Q: What does r²SCAN+rVV10 give for Ba4AgSbI2 (P2/m)?
A: The heat of formation is -1.2 eV atom⁻¹.

Q: What does r²SCAN+U give for monoclinic Mn8AgLa7O23 (#6)?
A: The heat of formation is -2.8 eV atom⁻¹.

Q: What does r²SCAN+rVV10 give for monoclinic Ba8SbP4 (#12)?
A: The heat of formation is -1.1 eV atom⁻¹.

Q: What does r²SCAN+rVV10 give for orthorhombic Ba6SeS4 (#63)?
A: The heat of formation is -2.2 eV atom⁻¹.